| Crystal | Space group | System | Theory | Remark | Result |
|---|---|---|---|---|---|
| isolated system of two neutral platinum atoms | - | ΔE = E<sub>pair</sub> − ΣE_atom, lowest electronic state identified | scalar-relativistic r2SCAN | not checked against measurements | energy relative to the separated atoms at R = 1 Å 328.3 eV; energy relative to the separated atoms at R = 1.1 Å 202.6 eV |
| wurtzite ZnO | P6<sub>3</sub>mc | bismuth-on-zinc substitution, defect charge +1, concentration 1e20 cm⁻³, carrier-phonon scattering not included | PBEsol (partly with r2SCAN force constants) + T-matrix and Boltzmann transport | the same calculation in r2SCAN missed its lab check on dopants that give free carriers; the defect's scattering is probably a little low | mean phonon-defect scattering rate at 1.5 THz (force-constant perturbation only) 26 ns⁻¹; mean phonon-defect scattering rate at 2 THz (force-constant perturbation only) 120 ns⁻¹; mean phonon-defect scattering rate at 3 THz (force-constant perturbation only) 48 ns⁻¹; mean phonon-defect scattering rate at 4 THz (force-constant perturbation only) 29 ns⁻¹ |
| hydroxylated monoclinic ZrO<sub>2</sub>(-111) facet bearing 4.5 bridging OH groups per square nanometer | - | reaction butanal → butanal* (bound by its C and its O), 1.33 nm² supercell | ωB97M-V//r2SCAN+rVV10 | not checked against measurements | final-state energy with products adsorbed, relative to reactants at infinite separation -1.16 eV |
| the reaction RhH(PF3)* → Rh(PF3)* + H* on Si-terminated MnP-type RhSi(011) (axes b < a < c) | - | - | r2SCAN+rVV10//rev-vdW-DF2 | this method puts whole depositions too far uphill | ΔE<sub>r</sub> (each adsorbed species calculated separately) 0.20 eV |
| a-InGaZnO<sub>4</sub> (cooling rate 3 K/ps) | - | H atom (neighbours Zn at 1.81 Å (which has 4 O), Zn at 2.13 Å (4 O); nearest O at 2.35 and 2.39 Å) with the most spin in its sphere at interstitial H (charge 0; as H on metal; nearest metals Zn at 1.8 Å, Zn at 2.1 Å, In at 2.6 Å, Zn at 2.8 Å and In at 3.1 Å) | HSE06 on r2SCAN geometries | a learned potential made the glass; the structure isn't a minimum in HSE06; this form is never the stable one in HSE06 | s contribution to the local spin moment in the PAW sphere 0.293 electrons |
| wurtzite AlN with Lu on 33.3% of the cation sites | - | (0001) film at -2% biaxial strain, one quasi-random Al32Lu16N48 cell | GGA-PBEsol | not checked against measurements | v<sub>L</sub> along c at constant D 6.63 km s⁻¹ |
| isolated neutral Cl–I atom pair | - | ΔE = E<sub>pair</sub> − ΣE_atom, lowest electronic state identified | scalar-relativistic Hartree-Fock | not checked against measurements | energy relative to the separated atoms at R = 0.25 Å 9384.7 eV; energy relative to the separated atoms at R = 0.3 Å 6252.7 eV; energy relative to the separated atoms at R = 0.35 Å 4227.3 eV; energy relative to the separated atoms at R = 0.4 Å 2972.3 eV; energy relative to the separated atoms at R = 0.45 Å 2166.6 eV; energy relative to the separated atoms at R = 0.5 Å 1630.6 eV |
| amorphous In-Ga-Zn oxide (In:Ga:Zn = 1:3:2) | - | Ga atom (neighbours O at 1.80, 1.83, 1.87 and 1.91 Å; nearest metal Zn at 3.05 Å; 4.17 Å from the defect) at an O vacancy (charge +1; the missing O was bonded to 1 In, 1 Ga and 1 Zn; nearest metals Ga at 1.7 Å, Zn at 2.0 Å, In at 2.5 Å, Ga at 3.1 Å and In at 3.5 Å) | LAK on r2SCAN geometries | not checked against measurements; a learned potential made the glass; the isotropic part lacks core polarization; this form is never the stable one in HSE06 | A<sub>iso</sub>(⁶⁹Ga) 51.4 MHz; smallest-magnitude principal value of the ⁶⁹Ga hyperfine tensor 46.9 MHz; principal ⁶⁹Ga hyperfine coupling constant of intermediate magnitude 47.1 MHz; largest-magnitude principal value of the ⁶⁹Ga hyperfine tensor 60.3 MHz |
| polar orthorhombic (Pca21) ZrO2 with La on 3.12% of the cation sites and Ta on 3.12% of the cation sites | - | stress-free, one quasi-random Zr30LaTaO64 cell | GGA-PBEsol | not checked against measurements | lattice parameter a 5.268 Å; unit-cell edge b 5.068 Å; unit-cell parameter c 5.087 Å |
| intermediate of the gas-phase ligand exchange Ta((CH3)3CN)(N(CH3)2)3 + AlH3 → TaH((CH3)3CN)(N(CH3)2)2 + AlH2(N(CH3)2) | - | singlet state, old and new bonds both present | ωB97X-D3(BJ) | - | d(Al–N) for the bond formed by the reaction 1.94 Å; Mayer bond order of the new Al–N bond made by the reaction 0.65 |
| Hf vacancy on the Hf/Si-terminated (101) surface of CuAl<sub>2</sub>-type Hf<sub>2</sub>Si | - | unreconstructed surface, lowest-energy termination | PBEsol + transition-state theory with r2SCAN vibrations | the same calculation in r2SCAN missed its lab check on pure metals' adatoms; this ideal face wouldn't be stable in equilibrium; the path runs obliquely to this direction | log10 D<sub>defect</sub> (cm²/s) at 300 °C, ⊥ [-1-11] -22.5; log₁₀ δD (surface mass transport, cm³/s, 100 °C, across [-1-11], stoichiometric) -51.7; log₁₀ δD (surface mass transport, cm³/s, 300 °C, across [-1-11], stoichiometric) -37.0; log₁₀ δD (surface mass transport, cm³/s, 400 °C, across [-1-11], stoichiometric) -32.9 |
| Zr6CoAs2 | P-62m | r2SCAN structure | r2SCAN + spin-orbit coupling | - | Sharvin conductance per unit area through the (0001) plane 0.770 ×10¹⁵ S/m²; Sharvin conductance per unit area through the (10-10) plane 0.276 ×10¹⁵ S/m²; Sharvin conductance per unit area through the (11-20) plane 0.278 ×10¹⁵ S/m²; Sharvin conductance per unit area through the (10-11) plane 0.689 ×10¹⁵ S/m² |
| amorphous Si3N4 with 4.3 NH2 and 4.3 NH per nm² | - | reaction [C5H7O2]* + Ru(tmm)(CO)3 → [C5H7O2]Ru(tmm)(CO)2* + CO (Ru(tmm)(CO)3 = tricarbonyl(trimethylenemethane)ruthenium) at a full inhibitor layer of acetylacetone (enol) (bound by Hacac + NH2* → C5H7O2* + NH3; 3.4 per nm²), less one molecule per cell,, 1.16 nm² cell, gas at 10 Pa | transition-state theory on ωB97M-V//r2SCAN+rVV10 | not checked against measurements; an unconfirmed saddle; its edge-sharing tetrahedra may be unusually reactive; one patch of a glass that a learned potential made; the slab has a lower form; with estimated vibrations | Arrhenius activation energy of the surface reaction starting from the adsorbed state at 250 °C 1.79 eV; log k (base 10, k in s⁻¹) for the surface reaction from the adsorbed state at 250 °C -3.8; log10 of the back-reaction rate constant in s⁻¹ at 250 °C 5.4; base-10 logarithm of the reactive sticking coefficient, 250 °C -15.6 |
| alpha-Al<sub>2</sub>O<sub>3</sub> | - | iron at an interstitial site, charge -1, spin 1/2, about C1 symmetry, nucleus: O with 4 Al at 1.87 to 1.98 Å, 2.53 Å from the atom with the most spin | HSE06 | this charge is never the stable one | ¹⁷O isotropic hyperfine coupling constant -21.2 MHz; anisotropic ¹⁷O hyperfine coupling constant b (A∥ = a + 2b) -2.84 MHz; ¹⁷O NQCC 2.50 MHz; EFG asymmetry parameter η 0.57; Voronoi spin population of the atom 0.020 electrons; atomic s spin population ρ<sub>s</sub> (PAW sphere) 0.002 electrons |
| electron-impact ion-pair formation from gas-phase FeF<sub>2</sub>(CO)<sub>3</sub> giving FeF(CO)<sub>3</sub>⁺ and F⁻ | - | - | ωB97M-V//ωB97X-D3(BJ) | not checked against measurements | thermochemical reaction threshold ΔE(0 K) 8.26 eV |
| the reaction Ni(PF3)4* → Ni(PF3)3* + PF3* on Al/Ni-terminated NiAl(110) | - | - | harmonic transition-state theory on rev-vdW-DF2 | this method missed its lab check on barriers | log10 k<sub>fwd</sub> (s⁻¹) at 200 °C 0.2; log10 k<sub>fwd</sub> (s⁻¹) at 300 °C 2.5; log10 k<sub>fwd</sub> (s⁻¹) at 400 °C 4.2; log10 of the reverse rate constant in s⁻¹ at 300 °C, per site at unit coverages -7.6; common logarithm of the reaction probability per molecule striking the surface from the gas at 300 °C -11.6 |
| biaxially strained H-covered Si(001)-(2×1), ε = −1.5% | - | reaction Si2H6(g) + H* → SiH3* + SiH4(g) (exchange with a surface group; the molecule's Si atom gives one of its own H atoms to the leaving group, and takes the surface's) at a surface Si atom, 2.29 nm² surface cell | transition-state theory on ωB97M-V//r2SCAN+rVV10 | not checked against measurements | common logarithm of the barrier-crossing frequency per free site, in s⁻¹, from the gas at 1 Torr and 400 °C -8.7; common logarithm of the barrier-crossing frequency per free site, in s⁻¹, from the gas at 1 Torr and 600 °C -6.0; common logarithm of the barrier-crossing frequency per free site, in s⁻¹, from the gas at 1 Torr and 800 °C -4.4; common logarithm of the barrier-crossing frequency per free site, in s⁻¹, from the gas at 1 Torr and 1000 °C -3.2; lg(k/s⁻¹), adsorbed state → TS, at 400 °C -1.3; lg(k/s⁻¹), adsorbed state → TS, at 600 °C 1.9 |
| electron-impact ion-pair formation from gas-phase TiFCl<sub>3</sub> giving TiCl<sub>3</sub>⁺ and F⁻ | - | - | ωB97M-V//ωB97X-D3(BJ) | not checked against measurements | thermochemical reaction threshold ΔE(0 K) 11.10 eV |
| gaseous PbI2 | - | name: lead diiodide | ωB97M-V//ωB97X-D3(BJ) | - | proportion of I 5p character in the vertically ionised molecular orbital 88 %; proportion of Pb 6s character in the vertically ionised molecular orbital 5 %; proportion of Pb 6p character in the vertically ionised molecular orbital 5 %; rms radius of the hole orbital for vertical ionization 2.3 Å |
| Ta(NH)Br<sub>3</sub>(a) + H(a) → Ta(NH)Br<sub>2</sub>(a) + HBr(a) on an ε-TaN(10-11) slab terminated by N atoms | - | - | optB88-vdW//rev-vdW-DF2 | the same calculation in rev-vdW-DF2 missed its lab check; the path may rise further; only an estimate, as no saddle converged | barrier height from the separately adsorbed reactants 4.54 eV |
| *WO(C<sub>2</sub>H<sub>5</sub>)Cl<sub>3</sub> → *WO(C<sub>2</sub>H<sub>4</sub>)Cl<sub>3</sub> + *H over W(110) | - | - | harmonic transition-state theory on RPBE//rev-vdW-DF2 | - | log10 k<sub>fwd</sub> (s⁻¹) at 200 °C 2.3; log10 k<sub>fwd</sub> (s⁻¹) at 300 °C 3.9; log10 k<sub>fwd</sub> (s⁻¹) at 400 °C 5.0 |
| non-crystalline HfO<sub>2</sub> layer over a non-crystalline Al<sub>2</sub>O<sub>3</sub> underlayer | - | O atom (bonded to 4 Hf at 2.11 to 2.53 Å; 4.5 Å from the defect's centre; 3.4 Å into the amorphous HfO2 from the interface) at an O vacancy (charge +2; 4.1 Å into the amorphous HfO2 from the interface) in a stack | r2SCAN ΔSCF on HSE06 geometries | atoms' shifts narrowly missed their lab check; one small model of the interface | ΔBE (O 1s, same atom, with defect minus without) 0.33 eV |
| initially clean Pt(111) after adsorption of 5.0 I atoms per nm² | - | removal of one surface atom as PtI4(g), 0.80 nm² surface cell | RPBE//r2SCAN+rVV10 | not checked against measurements; an upper bound; r2SCAN+rVV10's magnetism here may be an artefact | ΔE<sub>rem</sub> (minimum over sites found, any ligands supplied by the surface) 4.85 eV |
| amorphous Ir65C35 | - | melt-quenched | r2SCAN on PBEsol geometries | some light atoms bonded to each other; a learned potential made the glass | approximate Ir share of the PDOS at E<sub>F</sub> 95 %; approximate C share of the PDOS at E<sub>F</sub> 5 % |
| second intermediate in the aqueous cleavage of the Si-O bond of Si(OCH3)2(CH2OC(O)(C(CH3)(=CH2)))-OCH3 by acid hydrolysis with H3O⁺ | - | 3 further explicit waters, etchant at 1 mol/L, associative path; at this point: adduct | B3LYP-D4/C-PCM | - | Si-O bond distance (bond to the leaving group) 1.931 Å |
| bare Ru(0001) | - | reaction CoCp(CO)2 → C7H4CoO2* + H* (by C-H scission; CoCp(CO)2 = dicarbonyl(cyclopentadienyl)cobalt) at a full inhibitor layer of (dimethylamino)trimethylsilane (bound by SiMe3(NMe2) → SiC5H14N* + ½ H2; 1.9 per nm²), 1.57 nm² cell, gas at 10 Pa | transition-state theory on r2SCAN+rVV10 | not checked against measurements; from a constrained structure, not a true saddle; the inhibitors move aside, over an unknown barrier; the rate leaves out the wait in a deeper state, so may be far too fast; the top may be a constrained point on the way into the layer; with estimated vibrations | log10 of net reaction events per site per second at 150 °C, disregarding competing reactions -5.6; log10 of net reaction events per site per second at 250 °C, disregarding competing reactions -4.8; log10 of net reaction events per site per second at 350 °C, disregarding competing reactions -4.2 |
| HfSiO<sub>4</sub> | I4<sub>1</sub>/amd | silicon vacancy, total magnetic moment 1 μB for q = -1 and 2 μB for q = -2, metastable configuration at q = -1 | HSE06 | may be a broken-symmetry spin state; one charge is never the lowest (negative U); the spin is unsure; such values missed their lab check | E(q = -1, R<sub>eq</sub> of q = -2) − E(q = -1, R<sub>eq</sub> of q = -1) 1.31 eV; S<sub>HR</sub> in charge state -1, from the geometry of charge state -2 43; effective phonon energy ħΩ in charge state -1, along the -1/-2 configuration coordinate 25 meV; E(q = -2, R<sub>eq</sub> of q = -1) − E(q = -2, R<sub>eq</sub> of q = -2) 1.30 eV; S<sub>HR</sub> in charge state -2, from the geometry of charge state -1 41; effective phonon energy ħΩ in charge state -2, along the -1/-2 configuration coordinate 26 meV |
| amorphous indium gallium oxide with an atomic In:Ga ratio of 1:1 | - | In atom (with a share of the trapped electrons; neighbours O at 2.10, 2.13, 2.28, 2.28 and 2.40 Å; nearest metal Ga at 2.76 Å; 1.99 Å from the defect) at an O vacancy (charge 0; the missing O was bonded to 3 In and 1 Ga; nearest metals Ga at 1.7 Å, In at 2.0 Å, In at 2.5 Å, In at 2.7 Å and In at 3.2 Å) | HSE06 on r2SCAN geometries | such values missed their lab check, which had only other elements; a learned potential made the glass; it may ionize in a larger cell; the sign means little, as η is near 1 | ¹¹⁵In C_Q -280 MHz; EFG asymmetry parameter η 0.95 |
| bare TiSi<sub>2</sub> (C54) (001) | - | reaction [C4H9S]* + HfCl4 → Cl* + [C4H9S]HfCl3 at a full inhibitor layer of butanethiol (bound by BuSH → C4H9S* + H*; 5.1 per nm²), 1.57 nm² supercell | optB88-vdW//r2SCAN+rVV10 | not checked against measurements; a higher saddle may lie on the way; from a constrained structure, not a true saddle; other bonds change too; the slab has a lower form | E<sub>TS</sub> relative to the separated reactants 2.01 eV; activation barrier from the adsorbed state 2.57 eV |
| Cu atom occupying an Zr site in amorphous ZrB<sub>2</sub> | - | averaged over the different sites | RPBE on r2SCAN geometries | not checked against measurements; a learned potential made the glass | substitution energy with bulk Cu and bulk Zr as reference states 2.39 eV |
| cyclo[C(CH<sub>2</sub>CH<sub>3</sub>)(SiI)CHCHCHCH]* → EtCp* + SiI* on Ni/Si-terminated NiSi(111) | - | - | RPBE//rev-vdW-DF2 | not checked against measurements | ΔE<sub>r</sub> (each adsorbed species calculated separately) -1.14 eV |
| an isolated pair of neutral Ca and Sr atoms | - | lowest electronic state found, relative to the separate atoms | scalar-relativistic ωB97M-V | not checked against measurements | energy relative to the separated atoms at R = 3.25 Å 0.748 eV; energy relative to the separated atoms at R = 3.5 Å 0.344 eV; energy relative to the separated atoms at R = 3.75 Å 0.114 eV; energy relative to the separated atoms at R = 4 Å -0.009 eV |